Calculated properties

With ωB97M-V/SMD//B3LYP-D4 with no outer waters, we obtain for [Ba(C₃H₃O₄)(H₂O)₈]+ in water (capped square antiprismatic, singlet, ligand bound by 1 carboxyl O, protonated at carboxyl O; ligand, in any protonation state: malonate) a Ba–O(carboxyl) Wiberg bond index of 0.05 and a Ba–H₂O Wiberg bond order (highest value) of 0.04.